DFT results

| crystal | case | method | remark | result |
|---|---|---|---|---|
| α-cristobalite SiO2(101) with 4.9 single silanols per nm² | P atom (in F4P; bonded to 4 F, and to O of the surface) of reacted PF5 (split into F4HOP (with OH from the slab, with no bond to the surface) and F (on Si)), coverage 0.61 per nm² | PBEsol ΔSCF on r2SCAN+rVV10 geometries | not checked against measurements; other products may be lower | core-level P 2p3/2 binding-energy shift (relative to P bonded to 5 F in gaseous PF5) -1.97 eV |
| clean Ru(0001) surface | P atom (bonded to 3 Ru of the surface) of reacted PH3 (split into P (on Ru) and 3 × H (on Ru)), surface coverage 0.99 nm⁻² | r2SCAN ΔSCF on r2SCAN+rVV10 geometries | not checked against measurements; other products may be lower | core-level P 2p3/2 binding-energy shift (relative to P bonded to 3 H in gaseous PH3, after adding the adsorbate-free surface's work function) -3.81 eV; initial-state part of the P 2p3/2 shift (relative to P bonded to 3 H in gaseous PH3, after adding the adsorbate-free surface's work function) 0.78 eV; final-state (screening) part of the P 2p3/2 shift (relative to P bonded to 3 H in gaseous PH3, after adding the adsorbate-free surface's work function) -4.59 eV |
| 0.25 ML O(fcc)/Ir(111)-(2×2) | P atom (in HP; bonded to H, and to O and 2 Ir of the surface) of reacted PH3 (split into HP (on Ir and O), OH (with O from the slab, with no bond to the surface) and H (on Ir)), surface coverage 0.98 nm⁻² | r2SCAN ΔSCF on r2SCAN+rVV10 geometries | not checked against measurements; other products may be lower | core-level P 2p3/2 binding-energy shift (relative to P bonded to 3 H in gaseous PH3, after adding the adsorbate-free surface's work function) -0.59 eV; initial-state part of the P 2p3/2 shift (relative to P bonded to 3 H in gaseous PH3, after adding the adsorbate-free surface's work function) 3.16 eV; final-state (screening) part of the P 2p3/2 shift (relative to P bonded to 3 H in gaseous PH3, after adding the adsorbate-free surface's work function) -3.75 eV |